[r2SCAN meta-GGA] Mn₂Ti₇ (C2/m, No. 12), biaxially strained by +0.8% in the (001) plane: DOS within ~0.2 eV of EF = 0.910 states/eV per atom, strain energy = 1.509 meV per atom, half-trace of the in-plane stress tensor (compression negative) = 2.084 GPa
[HSE06 hybrid DFT] V3Ga (P63/mmc), on the lattice of V3Sn: DOS within ~0.2 eV of EF = 0.532 states/eV per atom, spin polarization near the Fermi level = 12.54 %, largest on-site spin moment = 0.894 μB
[HSE06 hybrid DFT] LuCo2As2 (I4/mmm): DOS within ~0.2 eV of EF = 0.231 states/eV per atom, spin polarization near the Fermi level = 0.54 %, largest on-site spin moment = 1.117 μB
[DFT (PBEsol)] Co₄Ga₂LaY₂ (C2/m, No. 12) (remark: doubtful: the average over energy may be far from the value at the Fermi level itself, and can even change the other way): DOS within ~0.2 eV of EF = 0.912 states/eV per atom
[r²SCAN+rVV10] O₄Sr₂Tc (I4/mmm, No. 139): DOS within ~0.2 eV of EF = 0.309 states/eV per atom
[r2SCAN meta-GGA] Nb₃Pt₅ (P4/mmm, No. 123): DOS within ~0.2 eV of EF = 0.619 states/eV per atom, G_Hill = 105.3 GPa, Hill-averaged Young's modulus = 275.8 GPa, C11 = 417.6 GPa, C12 = 110.0 GPa, C13 = 181.1 GPa
[r2SCAN meta-GGA] Au3Cu4In2 (C2/m): DOS within ~0.2 eV of EF = 0.276 states/eV per atom
[r²SCAN+SOC] ordered LaHg₃Si₀.₅Ge₀.₅ (Amm2, No. 38): DOS within ~0.2 eV of EF = 0.298 states/eV per atom
[PBEsol+SOC] Fe₂Ni₃Pd₃ (Pm, No. 6), biaxially strained by +1.5% in the (001) plane: DOS within ~0.2 eV of EF = 1.080 states/eV per atom, largest on-site spin moment = 2.784 μB, maximum magnitude of the site-projected orbital moment = 0.066 μB
[DFT (PBEsol)] C₂N₂TaW₃ (Cm, No. 8), +1.6% [001] uniaxial strain, lateral dimensions fixed: DOS within ~0.2 eV of EF = 0.230 states/eV per atom, strain energy = 5.938 meV per atom, uniaxial tensile stress (negative in compression) = 11.46 GPa
[vdW-DF-cx] Ni2Te (Cmcm), on the lattice of Ni2Se: DOS within ~0.2 eV of EF = 1.008 states/eV per atom
[r2SCAN meta-GGA] PtSeTa₂Te₅ (Cm, No. 8): DOS within ~0.2 eV of EF = 0.212 states/eV per atom